Computed values

Compound & Case & Theory & Remark & Activation energy from the adsorbed state [eV] & Overall E$_a$ (max. rise from any state to a later state, incl. desorption) [eV] \\
\hline
OH-terminated α-cristobalite SiO$_2$(101) with 4.9 OH nm⁻² as single silanols & reaction O-SiH2I* + H → O-SiH2* + HI (ligand's removal by a hydrogen atom; following O-H* + SiH2I2 → O-SiH2I* + HI; the grafted Si is bonded to one O of the surface), 1.63 nm² cell & r2SCAN+rVV10 & not checked against measurements; no saddle was found & 0.41 & 0.41 \\